Computed values

the reaction Pt(PF3)* → Pt* + PF3* on Si-terminated PtSi(011) (axes b < a < c) precovered with 10.1 Si per nm², 1.58 nm² cell by harmonic transition-state theory on r²SCAN+rVV10//rev-vdW-DF2 (remark: the same calculation in rev-vdW-DF2 missed its lab check on clean surfaces' barriers; the saddle has no imaginary mode on a rigid slab) => log10(kf/s⁻¹) at 200 °C -5.4, log10(kf/s⁻¹) at 300 °C -2.1, log10(kf/s⁻¹) at 400 °C 0.3
indium gallium zinc oxide (ZnInGaO₄) (R3m, #160), In-site Y, ordered structure, neutral defects at 1 × 10²⁰ cm⁻³, 300 K, RTA by HSE06 (partly with r²SCAN force constants) + T-matrix and Boltzmann transport (remark: the same calculation in r2SCAN missed its lab check; the real, disordered material conducts heat much less well) => cutoff phonon mean free path for 50% accumulation of κ_lat 150 nm
3-atom Sb cluster on Ru(0001) covered by a full monolayer of H in fcc hollow sites, most stable structure located, not reacted with the substrate by r²SCAN+rVV10 (remark: this method missed its lab check; includes the adatoms' reaction with the surface's H) => island binding energy per atom with respect to well-separated adatoms (> 0 if bound) -0.07 eV, detachment energy of one atom to an isolated adatom -0.16 eV
β-Si3N4(0001) with 6.0 NH2 and 6.0 NH per nm², band of the symmetric N-H stretch of NH2 bonded to Si (one mode per cell) at the reacting site after the step N-H* + Hf(NMe2)4 → N-Hf(NMe2)3* + HNMe2, 1.5 nm² cell by GGA-PBEsol (remark: not checked against measurements; the product may have lower forms; rough, from few k-points) => in-plane infrared intensity Ix + Iy per cell 14 km/mol